| formula | system | theory | remark | result |
|---|---|---|---|---|
| Ga_Mg-doped MgZnO2 (Pmc2_1, 3.12% of Mg sites, 6.6×10^20 cm^-3) | ordered alloy, periodic array of neutral dopants, at the undoped r2SCAN lattice, no spin-orbit coupling | TASK on r2SCAN geometries | not checked against measurements | free-electron count per dopant 1 |
| AlP (F-43m) with Sn on 3.12% of the Al sites (7.6×10²⁰ cm⁻³) | periodic array of neutral dopants, at the undoped r2SCAN lattice, no spin-orbit coupling | r2SCAN | not checked against measurements | free-electron count per dopant 1 |
| Zn2SnO4 (P4122) with Mo at 1.5×10²¹ cm⁻³ on 6.25% of Zn sites | periodic array of neutral dopants, site beside 6 O, at the undoped r2SCAN lattice, no spin-orbit coupling | LAK on r2SCAN geometries | not checked against measurements; one dopant per cell can't show mixed charge states | free-electron count per dopant 1 |
| Si-substituted InSb (F-43m, 6.25% Si occupancy on the In site, 9.0×10²⁰ cm⁻³) | periodic array of neutral dopants, at the undoped r2SCAN+rVV10 lattice, no spin-orbit coupling | LAK on r2SCAN geometries | not checked against measurements | free-electron count per dopant 1 |
| silicon-doped cubic BN (space group F-43m), 6.25% B-site substitution, 5.3×10²¹ cm⁻³ | periodic array of neutral dopants, at the undoped r2SCAN lattice, no spin-orbit coupling | TASK on r2SCAN geometries | not checked against measurements | free-electron count per dopant 1 |
| wurtzite CdS (P63mc) with Al on 2.78% of the Cd sites (5.5×10²⁰ cm⁻³) | periodic array of neutral dopants, at the undoped r2SCAN+rVV10 lattice, no spin-orbit coupling | HSE06 on r2SCAN geometries | not checked against measurements | free-electron count per dopant 1; calculated host bandgap before doping 2.215 eV |
| Sb_Mg-doped MgZnO2 (Pmc2_1, 3.12% of Mg sites, 6.6×10^20 cm^-3) | ordered alloy, periodic array of neutral dopants, at the undoped r2SCAN lattice, no spin-orbit coupling | r2SCAN | not checked against measurements; one dopant per cell can't show mixed charge states | free-electron count per dopant 1 |
| cubic BN (F-43m) with Sn on 1.56% of the B sites (1.3×10²¹ cm⁻³) | periodic array of neutral dopants, at the undoped r2SCAN lattice, no spin-orbit coupling | TASK on r2SCAN geometries | not checked against measurements | free-electron count per dopant 1 |
| F-doped InGaZnO4 (R3m, 1% of O sites, 4.9×10²⁰ cm⁻³) | crystal with Ga and Zn in separate layers, periodic array of neutral dopants, site beside 1 Ga and 3 Zn, at the undoped r2SCAN lattice, site symmetry 3m, no spin-orbit coupling | r2SCAN | not checked against measurements; another form is close in energy, and other methods may prefer it | free-electron count per dopant 1 |